DFT results

crystal & space group & system & method & remark & result \\
\hline
TiFe$_{6}$Ge$_{4}$Si$_{2}$ & No. 191 & +1.5% [1$\bar{1}$00] uniaxial strain & PBEsol & doubtful & volume 12 Å³ per atom \\
LiMgSc$_{8}$Cd$_{2}$Zn$_{4}$ & No. 10 & - & r2SCAN & - & volume 20 Å³ per atom \\
H$_{4}$SnNCl$_{3}$ & No. 146 & - & HSE06 & - & volume 21 Å³ per atom \\
NaHSe & P4/nmm & on the lattice of NaHS & LC-ωPBE & - & reflectance at 589 nm 5.518 %; refractive index at 589 nm 1.614; extinction coefficient at 589 nm 0.000; refractive index at 193 nm 1.740; extinction coefficient at 193 nm 0.000 \\
niobium triselenide & No. 2 & at the lattice parameters of NbS$_{3}$ & rev-vdW-DF2 & doubtful & density of states within about 0.4 eV of the Fermi level 0.278 states/eV per atom \\
Ti$_{2}$Ag & No. 139 & -0.75% [001] uniaxial strain & r2SCAN & - & density of states within about 0.2 eV of the Fermi level 0.557 states/eV per atom; mean Fermi velocity 3.815 10⁵ m/s; energy relative to the unstrained cell 0.013 meV/atom; uniaxial stress, positive in tension -0.399 GPa \\
V2CSb & P63/mmc & - & r2SCAN+D3(BJ)-ATM & - & density of states within about 0.2 eV of the Fermi level 0.945 states/eV per atom \\
TaPt$_{8}$ & No. 139 & - & PBEsol & - & density of states within about 0.2 eV of the Fermi level 0.857 states/eV per atom \\